First-principles data

| formula | system | functional | remark | d(Zn–C) [Å] | shortest adsorbate–surface Zn–S distance [Å] | distance from Zn to the farthest surface S atom bonded to it [Å] | height z (z = 0 at the top heavy atom of the adsorbate-free surface) [Å] |
|---|---|---|---|---|---|---|---|
| zb-ZnS(110) with one H2S per outermost Zn, 1/3 dissociated into SH + H | Zn atom (in C2H5Zn; bonded to C, and to 3 S of the surface) of the adsorbed product of the step S-H* + ZnEt2 → S-ZnEt* + C2H6, θ = 0.82 nm⁻² | r²SCAN+rVV10 | the surface is metastable, as it has a lower form; the product may have lower forms | 1.97 | 2.39 | 2.48 | 0.1 |